Calculated properties

1. CsLi₂TlBr₆ (space group #1): r2SCAN+rVV10 shifted to the HSE06 gap long-wavelength limit of the optical refractive index n∞ 1.94, optical permittivity ε_opt 3.76, n(589 nm) 2.08, Δn(λ → ∞) 0.046, birefringence at 589 nm 0.087, photon energy at which the direct absorption coefficient reaches 1 μm⁻¹ 2.51 eV